Computed values

| formula | space group | system | method | remark | result |
|---|---|---|---|---|---|
| TaWGeSi3 | #38 | substitutional Sn impurity at the Si site (next to 5 Si, 2 Ta and 3 W), 1-in-18 replacement | PBEsol | - | average DOS within approximately ±0.4 eV of the Fermi level 0.272 states/eV per atom |
| half-Heusler YAuPb(110) | - | t_film = 9.5 Å | PBEsol | - | surface formation energy 1.19 J m-2 |
| Y2Te2Se | - | substitutional Sb impurity at the Te site in a sheet, 1-in-14 replacement | HSE03 | doubtful | valence band maximum below the vacuum level 5.71 eV |
| Hg2Mg3Zn3S4Se4 | #1 | - | PET-OMat-S+D3(BJ) (machine-learned potential) | - | mean atomic volume 23.6 A^3/atom |
| Cs2PbGeI6 | #26 | - | PBE | - | harmonic average of the effective mass of holes over crystal directions 1.241 mₑ |
| Nb2AsP | #44 | - | r2SCAN | doubtful: the average over energy may be far from the value at the Fermi level itself, and can even change the other way | average DOS within approximately ±0.4 eV of the Fermi level 0.249 states/eV per atom |
| tin(001) | #64 | t_film = 9.7 Å | PBE | doubtful | average DOS within approximately ±0.2 eV of the Fermi level 0.567 states/eV per atom |
| CdMgZn2Te4 | Pm | - | PET-OMAD-S (machine-learned potential) | - | bulk modulus B 42 GPa |